Computed values

PET-OMat-S (machine-learned potential) predicts that Ru6Ag6CuNi3 (space group Fmm2) (+6.75% shear strain between [001] and [100]) has an E_strained − E_unstrained of 8.525 meV/atom and a shear component of the stress tensor of 2.724 GPa. optB88-vdW predicts that PbGe4O9 (space group C2) has a calculated Eg (direct) of 3.921 eV. SevenNet-l3i5 (machine-learned potential) predicts that Ge5SnS5Te (space group P3m1) has a Hill shear modulus of 4.27 GPa, a Hill-averaged Young's modulus of 11.54 GPa, an elastic stiffness coefficient c11 of 34.71 GPa, an elastic stiffness coefficient c12 of 20.17 GPa, an elastic stiffness coefficient c13 of 12.96 GPa and an elastic stiffness coefficient c33 of 8.75 GPa. DFT-r2SCAN predicts that Hf2ZrN2 (space group R3m) (at 10 GPa) has a ΔV/V of -4.121 %. DFT-r2SCAN predicts that TaW7 (space group Immm) has a ΘD (elastic) of 370.7 K. MACE-MPA-0 (machine-learned potential) predicts that Y2CoPd3 (space group R-3m) has a Hill shear modulus of 43.22 GPa, a Hill-averaged Young's modulus of 114.6 GPa, an elastic stiffness coefficient c11 of 168.2 GPa, an elastic stiffness coefficient c12 of 78.07 GPa, an elastic stiffness coefficient c13 of 73.76 GPa and an elastic stiffness coefficient c33 of 200.7 GPa. BLYP gives TaPd (space group P4/nmm) a formation energy from the elements of -0.3 eV per atom. DFT (LDA) predicts that W2GaC (space group R3m) has a formation energy from the elements of 0.0 eV per atom. DFT-r2SCAN predicts that NaCu3S2 (space group R-3m) has a formation energy from the elements of -0.4 eV per atom. PET-OMAD-S (machine-learned potential) gives Nb3Si5C8 (space group P3m1) a minimum optical phonon frequency ω_min at the Γ point (imaginary modes negative) of 33.66 cm-1. DFT-r2SCAN gives ZrNiCuIn (space group F-43m) an average volume per atom of 16 Å³/atom. HSE06+D3 gives MgGeO3 (space group P21/m) (+3% uniaxial strain along [010]) an electron effective mass m* of 0.39 m₀.